Computed values

At the transition-state theory on optB88-vdW//r2SCAN+rVV10 level, tricarbonyl(cycloheptatriene)molybdenum adsorbed on a full inhibitor layer of ethanol (bound by EtOH → C2H5O* + ½ H2; 6.7 per nm²), less one molecule per cell, on bare W(110) (1.48 nm² cell, gas at 10 Pa) (remark: not checked against measurements; it binds more strongly between the inhibitors; rates may be too high at low temperature; the reference layer relaxed to a lower form; with estimated vibrations) shows a log10 of the equilibrium fractional coverage by the intact molecule, ignoring reactions (250 °C) of -9.9.
At the transition-state theory on r2SCAN+rVV10 level, bis(acetylacetonato)dicarbonylruthenium adsorbed on a full inhibitor layer of aniline (bound by aniline → C6H6N* + ½ H2; 4.5 per nm²), less one molecule per cell, on bare TiN(100) slab (at a gas pressure of 10 Pa, in a 1.78 nm² simulation cell) (remark: not checked against measurements; with estimated vibrations) shows a log10 of the equilibrium fractional coverage by the intact molecule, ignoring reactions (250 °C) of -7.5.
According to transition-state theory on HSE06-D3(BJ)//r2SCAN+rVV10, HfCl4 adsorbed on a full inhibitor layer of 1-hexyne (bound by BuCCH + OH* → C6H9* + H2O; 5.0 per nm²), less one molecule per cell, on amorphous HfO2 film surface with an areal OH density of 6.7/nm² (at a gas pressure of 10 Pa, in a 1.19 nm² simulation cell) (remark: not checked against measurements; it binds more strongly between the inhibitors; one patch of a glass that a learned potential made; rates may be too high at low temperature; with estimated vibrations) has a log10 of the equilibrium fractional coverage by the intact molecule, ignoring reactions (250 °C) of -6.8.
According to transition-state theory on rev-vdW-DF2//r2SCAN+rVV10, bis(hexafluoroacetylacetonato)copper adsorbed on methylated amorphous SiO2 (a model of SiOCH), with 2.8 Si-CH3 and 1.4 OH per nm² (2.90 nm² cell, gas at 10 Pa) (remark: not checked against measurements; one patch of a glass that a learned potential made; the slab may have a lower form) has a log10 of the equilibrium fractional coverage by the intact molecule, ignoring reactions (250 °C) of -6.3.
At the transition-state theory on optB88-vdW//r2SCAN+rVV10 level, tetrakis(dimethylamido)hafnium adsorbed on a full inhibitor layer of (dimethylamino)trimethylsilane (bound by SiMe3(NMe2) → SiC5H14N* + ½ H2; 2.2 per nm²), less one molecule per cell, on bare Ru(10-10) (0.92 nm² cell, gas at 10 Pa) (remark: not checked against measurements; crowded by its periodic images; its electronic state is in doubt; r2SCAN+rVV10's magnetism here may be an artefact; with estimated vibrations) shows a log10 of the equilibrium fractional coverage by the intact molecule, ignoring reactions (250 °C) of -2.2.
At the transition-state theory on rev-vdW-DF2//r2SCAN+rVV10 level, (2,4-dimethylpentadienyl)(ethylcyclopentadienyl)ruthenium adsorbed on a full inhibitor layer of aniline (bound by aniline → C6H6N* + ½ H2; 5.4 per nm²) on bare (111) face of copper (at a gas pressure of 10 Pa, in a 1.48 nm² simulation cell) (remark: not checked against measurements; with estimated vibrations) shows a log10 of the equilibrium fractional coverage by the intact molecule, ignoring reactions (250 °C) of -11.5.
According to transition-state theory on rev-vdW-DF2//r2SCAN+rVV10, tetrakis(dimethylamido)hafnium adsorbed on a full inhibitor layer of 3-hexyne (bound by hexyne → C6H9* + ½ H2; 3.2 per nm²) on bare cubic TaN(100), distorted (1.54 nm² cell, gas at 10 Pa) (remark: not checked against measurements; its electronic state is in doubt; the ideal slab's distortion is peculiar to this cell; with estimated vibrations) has a log10 of the equilibrium fractional coverage by the intact molecule, ignoring reactions (250 °C) of -9.4.
According to transition-state theory on rev-vdW-DF2//r2SCAN+rVV10, MoCl5 adsorbed on a full inhibitor layer of butyltrihydroxysilane (bound by Si(nBu)(OH)3 → SiC4H11O3* + ½ H2; 5.2 per nm²), less one molecule per cell, on bare (110) face of molybdenum (at a gas pressure of 10 Pa, in a 1.54 nm² simulation cell) (remark: not checked against measurements; each molecule is taken to wait as the bound ion; the adsorbed precursor is ionized, so this holds only at about one per cell; the reference layer relaxed to a lower form; with estimated vibrations) has a log10 of the equilibrium fractional coverage by the intact molecule, ignoring reactions (400 °C) of -2.8.
According to transition-state theory on HSE06-D3(BJ)//r2SCAN+rVV10, tris(methylcyclopentadienyl)yttrium adsorbed on amorphous Si3N4 with 4.3 NH2 and 4.3 NH per nm² (1.16 nm² cell, gas at 10 Pa) (remark: not checked against measurements; one patch of a glass that a learned potential made; the reference surface relaxed to a lower form; the slab has a lower form) has a log10 of the equilibrium fractional coverage by the intact molecule, ignoring reactions (250 °C) of -1.0.
At the transition-state theory on optB88-vdW//r2SCAN+rVV10 level, tetrakis(dimethylamido)hafnium adsorbed on a full inhibitor layer of aniline (bound by aniline → aniline*; 0.9 per nm²) on amorphous Al2O3 surface with 7.2 F atoms per nm² (at a gas pressure of 10 Pa, in a 1.11 nm² simulation cell) (remark: not checked against measurements; one patch of a glass that a learned potential made; the slab has a lower form; with estimated vibrations) shows a log10 of the equilibrium fractional coverage by the intact molecule, ignoring reactions (250 °C) of -1.4.